DFT results

We ran r2SCAN+rVV10 on the point defect In_Ge (3-fold site) in triclinic Ge₂SbSe₃ (space group P-1) (1 in 12) and found that its average DOS within approximately ±0.4 eV of the Fermi level is 0.226 states/eV per atom.

When triclinic Au₂Ag₂GaSn₇ (space group P1) (far pair) is calculated with PBEsol, the average DOS within approximately ±0.4 eV of the Fermi level is 0.428 states/eV per atom and the pair association energy (negative favors association) is -0.032 eV.